{"formula": "bismuth vanadium tetraoxide", "sg": "Pmn21", "xc": "DFT (r2SCAN)", "theoretical bandgap [eV]": 3.24}
{"formula": "GeNbPd", "sg": "Pnma", "xc": "DFT (r2SCAN)", "root-mean-square Fermi speed ⟨v_F²⟩^(1/2) [10⁵ m/s]": 2.78, "anisotropy ratio of the plasma frequency (max/min)": 1.12}
{"formula": "Ca4Al6O13", "sg": "I-43m", "case": "gap: G0W0", "xc": "the Bethe-Salpeter equation (on r²SCAN's bands)", "BSE-calculated electron–hole binding energy of the lowest-lying spin-singlet exciton [eV]": 1.153, "energy of the first bright exciton relative to the lowest singlet exciton [meV]": 0.000, "E(first non-dark singlet) − E(S_1) [meV]": 0.000, "total oscillator strength density of the lowest-lying bright exciton [per nm³]": 0.76, "polarization-maximized oscillator strength of the lowest bright excitonic transition [per nm³]": 0.8, "singlet–triplet energy gap ΔE_ST [meV]": 212.9}
{"formula": "Mg2HgF6", "sg": "P-31m", "xc": "DFT (r2SCAN)", "bulk modulus B_0 [GPa]": 86}
{"formula": "SnP2Se6", "sg": "R3", "xc": "rev-vdW-DF2", "formation energy [eV atom⁻¹]": -0.14}
{"formula": "Au3Cd2Ti2", "sg": "I4/mmm", "xc": "r²SCAN+rVV10", "maximum directional plasma frequency ω_p,max [eV]": 5.19, "plasma frequency anisotropy (ω_p,max − ω_p,min) [eV]": 2.00}
{"formula": "Zr2MoCd", "sg": "P4/mmm", "xc": "anisotropic Eliashberg theory in PBEsol", "anisotropic Eliashberg T_c [K]": 2.3}
{"formula": "RaMgCl4", "sg": "I41/a", "xc": "r²SCAN+rVV10", "volume [Å^3/atom]": 29.7}